- Al5GaN6 [P3m1, no. 156], [0001] axis strained uniaxially by -2%: HSE06 calculated smallest valence-to-conduction band gap at the same k-point 4.787 eV